First-principles data

amorphous InGaZnO4 (cooled at 270 K/ps), O atom (bonded to 2 In and 1 Ga; 2.99 Å from the defect) at an O vacancy (charge +2; the missing O was bonded to 1 In, 1 Ga and 1 Zn; nearest metals In at 1.9 Å, Zn at 2.0 Å, Ga at 2.5 Å, Ga at 3.1 Å and Ga at 3.3 Å) by LAK on r²SCAN geometries (remark: such values missed their lab check; a learned potential made the glass; the sign means little, as η is near 1) -> ¹⁷O quadrupole coupling constant (C_Q) -4.35 MHz